## a-InGaZnO4 (low density, 5.24 g/cc), Zn atom (neighbours O at 1.86, 1.87 and 2.04 Å; nearest metal Zn at 3.18 Å; 3.69 Å from the defect) at interstitial H (charge +1; as a hydroxyl; nearest metals Zn at 2.4 Å, Zn at 2.4 Å, In at 2.7 Å, In at 2.7 Å and In at 2.7 Å)
r2SCAN results
remark: not checked against measurements; a learned potential made the glass; without the cell's charged background, about 0.2 eV higher per unit of positive charge; with the core hole its sign may differ
Zn 1s binding energy shift in the initial-state approximation, relative to the Zn mean in the pristine film: 0.42 eV
initial-state ΔBE(Zn 1s) vs. the same atom without the defect: 0.54 eV